First-principles data

When aqueous [Ga(C5H7O2)2(H2O)2]⁺ (octahedral, singlet, ligand bound by 4 carbonyl O; ligand, in any protonation state: acetylacetonate) is calculated with B3LYP-D4/C-PCM with 12 explicit outer waters, the mean bond length from Ga to the ligand's carbonyl O is 1.977 Å, the mean bond length from Ga to water is 1.994 Å, the number of hydrogen bonds donated to the outer waters is 4 and the number of hydrogen bonds accepted from the outer waters is 5.